DFT results

InGaZnO4 (amorphous, quench rate = 270 K/ps), O atom (bonded to 1 In, 1 Ga and 1 Zn at 1.83 to 2.17 Å), quenched structure 1, no defects; r²SCAN (remark: such values missed their lab check; a learned potential made the glass); ¹⁷O NMR quadrupolar coupling parameter C_Q: 3.74 MHz; EFG tensor asymmetry: 0.43